DFT results

formula & space group & case & theory & result \\
\hline
Ti3Co2Ni & C2/c & -1.5% uniaxial strain along [001] & r²SCAN & lattice constant a 4.947 Å; lattice constant b 13.63 Å; lattice constant c 4.874 Å; density 6.732 g/cm³; mean distance to the nearest neighbour 2.441 Å; shortest distance from Ni to its first shell of neighbours 2.420 Å \\
HgZn$_6$Te$_7$ & I-4m2 & - & MACE-MPA-0 (machine-learned potential) & lowest optical phonon at the zone centre (negative if imaginary) 24.48 cm⁻¹ \\